Calculated properties

- cubic Al2CLa6 (Fm-3m, No. 225): r²SCAN number of electrons per f.u. not assigned to any atom 0.11
- trigonal HoO8P2Rb3 (P-3m1, No. 164): r²SCAN effective mass of electrons 0.47 m0
- rhombohedral F3O3Tl3W (R3, No. 146): HSE06 calculated band gap 4.30 eV
- monoclinic AlGaZn (C2/m, No. 12): r²SCAN absorption cross section per particle volume (C_abs/V) for a small sphere immersed in water, 400 to 700 nm 4.2 μm²/μm³, absorption cross section per particle volume (C_abs/V) for a small sphere immersed in water, 700 to 1350 nm 1.7 μm²/μm³